DFT results

Compound  Space group  Case  Method  Remark  Result
ZrTiAs  I4/mmm, tetragonal  -  LDA  -  volume 16.8 Å³ per atom
Ca2PdNiZn  Imm2, orthorhombic  -  r2SCAN  without LO-TO splitting  highest zone-center phonon frequency 214 cm⁻¹
B3 BeS  -  -  PET-OMat-S (machine-learned potential)  without LO-TO splitting  highest zone-center phonon frequency 556 cm⁻¹
WGe5C6  C222  at 12 GPa  HSEsol  -  density of states within about 0.4 eV of the Fermi level 0.265 states/eV per atom
Ru2Pt  P-62m, hexagonal  -  PBEsol  -  resistivity at 300 K 22.8 μΩ cm
Co3Rh  Pm-3m, cubic  -  RPA@PBEsol  doubtful: it includes the strain energy of another functional's geometry  formation energy 0.01 eV per atom
GeH3Cl  Cmc21, orthorhombic  at 4.5 GPa  HSE06+D3  without LO-TO splitting  highest zone-center phonon frequency 2290 cm⁻¹
Hf2BTe  R-3m, rhombohedral  -  r2SCAN  -  resistivity times mean free path, ρλ (in the basal plane) 11.47 10⁻¹⁶ Ω m²; resistivity times mean free path, ρλ (along c) 128.8 10⁻¹⁶ Ω m²
Ir2RhCu  Pmm2  -  HSE06  -  density of states within about 0.2 eV of the Fermi level 0.678 states/eV per atom; mean Fermi velocity 4.966 10⁵ m/s
ordered Ba0.75Ca0.25  Fm-3m, cubic  on the lattice of Ba3Sr  AM05  doubtful  mean Fermi velocity 1.921 10⁵ m/s
MgLaCuP2  P3m1  -2.4% biaxial strain in the (11-20) plane, other dimensions held  PBEsol  doubtful  mean electronic relative permittivity 14.88; long-wavelength refractive index (mean over directions) 3.858
ZnAl4As4Se  R3m  -  optB88-vdW  -  hole mass (harmonic mean over directions) 0.290 m_e
Rb2KTcO4  I-4, tetragonal  at 10 GPa  PBEsol  without LO-TO splitting  highest zone-center phonon frequency 838 cm⁻¹
Ga4PAsSb2  Pmm2, orthorhombic  -  HSE06  -  computed smallest direct gap 1.012 eV
ZnAl2S4  P-42m, tetragonal  -  PBEsol  -  lowest optical phonon at the zone centre (negative if imaginary) 114.0 cm⁻¹
Co2AgSi2  P4/mbm  on the lattice of Co2CuSi2  SCAN+rVV10  -  density of states within about 0.2 eV of the Fermi level 0.270 states/eV per atom
ZrCu2SiGe  Cmcm, orthorhombic  -  PBEsol  doubtful: it relaxed to a cell whose proportions differ from the given one's by over 8%  longitudinal speed of sound in a polycrystal 5.577 km/s; transverse speed of sound in a polycrystal 2.841 km/s; elastic Debye temperature 388.0 K
RbPbI3  I4/mcm  -  PBEsol  -  mean electron effective mass 0.17 electron masses
Hf2VNbN4  P3m1, trigonal  -  rev-vdW-DF2  -  density of states within about 0.2 eV of the Fermi level 0.371 states/eV per atom
ordered Hf0.75Zr0.25O2  P1, triclinic  -  LDA  -  mean electron effective mass 1.39 electron masses
SrPdZn2In  Imm2  -  AM05  -  volume 21.3 Å³ per atom
ordered GaAs0.2Sb0.8  R3m, rhombohedral  -  PBEsol  -  lowest optical phonon at the zone centre (negative if imaginary) 33.39 cm⁻¹
AlPtS2  R-3m  -  AM05  -  formation energy -0.46 eV per atom
V4Co4Si3Ge  P-43m, cubic  -  LDA  -  mean electron effective mass 0.33 electron masses